Computed values

Calculations on ScPd (Pm-3m) with r²SCAN+rVV10 yield a total magnetic moment per atom of 0.00 μ_B/atom.
With DFT-PBEsol, we obtain for YHf3N4 (R-3m) a total magnetic moment per atom of 0.00 μ_B/atom.
With r²SCAN+U, we obtain for Sr2CuAs2O8 (C2/m) (remark: the magnetic order is undecided) a total magnetic moment per atom of 0.08 μ_B/atom.
With DFT-r2SCAN, we obtain for Heusler ScNi2Ga a total magnetic moment per atom of 0.00 μ_B/atom.
Calculations on rodolicoite (FePO4) with DFT-r2SCAN yield a total magnetic moment per atom of 0.00 μ_B/atom.
Calculations on Al2PN (I-42d) with DFT-r2SCAN yield a total magnetic moment per atom of 0.00 μ_B/atom.
With r²SCAN+D4, we obtain for GaSe2 (P-1) a total magnetic moment per atom of 0.00 μ_B/atom.
With DFT-r2SCAN, we obtain for Mn3GeC (Pm-3m) a total magnetic moment per atom of 0.00 μ_B/atom.